Simulation summary

At the DFT-PBEsol level, Ni on the Pd site (NiPd) in rhombohedral iron palladium (FePd) in R-3m, #166 (dopant: Ni, 12.5%) shows a density of states within about 0.4 eV of the Fermi energy of 0.931 states/eV per atom, a spin polarization near EF of -60.70 %, a net magnetic moment of the simulation cell (spin only) of 25.07 μ_B and a maximum atom-resolved spin moment of 2.787 μ_B. According to DFT-PBE, monoclinic Hf2ZrTi3H6 in Pm, #6 has an average distance d_avg from Zr to the 4 nearest atoms of 2.023 angstrom and an average distance d_avg from Hf to the 4 nearest atoms of 1.990 angstrom.